Compound & Case & Theory & Remark & Activation energy [eV] \\
\hline
β-Si3N4(0001) surface with 6.0 NH2/nm² and 6.0 NH/nm² & reaction N-H* + N-Si(NH2)3* → (N)2Si(NH2)2* + NH3 (condensation; following N-H* + SiCl4 → N-SiCl3* + HCl and then N-SiCl3* + NH3 → N-SiCl2(NH2)* + HCl and then N-SiCl2(NH2)* + NH3 → N-SiCl(NH2)2* + HCl and then N-SiCl(NH2)2* + NH3 → N-Si(NH2)3* + HCl; the grafted Si is bonded to one NH of the surface), computational cell spanning 1.50 nm^2 & HSE06-D3(BJ)//r2SCAN+rVV10 with a ωB97M-V cluster correction & not checked against measurements; a higher saddle may lie on the way & 2.13 \\